crystal	symmetry	theory	density [g/cm³]	energy above competing phases [meV/atom]	cohesive energy [eV/atom]	states at Fermi level [per eV per atom]
monoclinic LaSc₂NbS₆	P2₁/m, #11	r²SCAN+rVV10	4.21	123	5.78	0.08